Within r2SCAN+U, cubic Cu3O12Rh4Y in Im-3, no. 204 is found to have a R(450 nm) of 38 %, a R(550 nm) of 39 %, a R(633 nm) of 36 % and a R(650 nm) of 35 %.

Within r2SCAN, La3Ag4Sn4 in Immm is found to have a R(450 nm) of 52 %, a R(550 nm) of 49 %, a R(633 nm) of 49 % and a R(650 nm) of 49 %.

Within r2SCAN, cubic CoGaIrMn in F-43m, no. 216 is found to have a R(450 nm) of 50 %, a R(550 nm) of 52 %, a R(633 nm) of 50 % and a R(650 nm) of 50 %.

spinel CuS4Zr2 was studied in r2SCAN, where its R(450 nm) equals 29 %, its R(550 nm) equals 40 %, its R(633 nm) equals 37 % and its R(650 nm) equals 38 %.

tetragonal Ga2Ni5Zn in I4/mmm, no. 139 was studied in r2SCAN, where its R(450 nm) equals 48 %, its R(550 nm) equals 55 %, its R(633 nm) equals 59 % and its R(650 nm) equals 60 %.

Within r2SCAN+rVV10, monoclinic La5STe5 in C2/m, no. 12 is found to have a R(450 nm) of 24 %, a R(550 nm) of 22 %, a R(633 nm) of 19 % and a R(650 nm) of 17 %.

Within r2SCAN, orthorhombic CaGa5Rh2 in Immm, no. 71 is found to have a R(450 nm) of 57 %, a R(550 nm) of 60 %, a R(633 nm) of 60 % and a R(650 nm) of 59 %.

Within r2SCAN, tetragonal Au6InMg in I4/mmm, no. 139 is found to have a R(450 nm) of 52 %, a R(550 nm) of 73 %, a R(633 nm) of 76 % and a R(650 nm) of 77 %.

orthorhombic Al10CaRh2 in Cmcm, no. 63 was studied in r2SCAN, where its R(450 nm) equals 63 %, its R(550 nm) equals 63 %, its R(633 nm) equals 63 % and its R(650 nm) equals 62 %.

SrCaMg2Si2 in P-3m1 was studied in r2SCAN, where its R(450 nm) equals 50 %, its R(550 nm) equals 53 %, its R(633 nm) equals 53 % and its R(650 nm) equals 53 %.

Within r2SCAN, tetragonal CaCu5Y4 in P4/mmm, no. 123 is found to have a R(450 nm) of 32 %, a R(550 nm) of 41 %, a R(633 nm) of 51 % and a R(650 nm) of 58 %.

monoclinic GeLa2Pd6 in C2/m, no. 12 was studied in r2SCAN, where its R(450 nm) equals 46 %, its R(550 nm) equals 47 %, its R(633 nm) equals 53 % and its R(650 nm) equals 54 %.

Within r2SCAN, tetragonal CdGe2Tm2 in P4/mbm, no. 127 is found to have a R(450 nm) of 51 %, a R(550 nm) of 49 %, a R(633 nm) of 47 % and a R(650 nm) of 47 %.

hexagonal Au3LiSn4 in P63mc, no. 186 was studied in r2SCAN, where its R(450 nm) equals 72 %, its R(550 nm) equals 74 %, its R(633 nm) equals 71 % and its R(650 nm) equals 70 %.

orthorhombic Ni3Te2 in Ibam, no. 72 was studied in r2SCAN, where its R(450 nm) equals 48 %, its R(550 nm) equals 55 %, its R(633 nm) equals 59 % and its R(650 nm) equals 60 %.

Within r2SCAN, tetragonal Cr3Mn in P4/mmm, no. 123 is found to have a R(450 nm) of 46 %, a R(550 nm) of 42 %, a R(633 nm) of 43 % and a R(650 nm) of 44 %.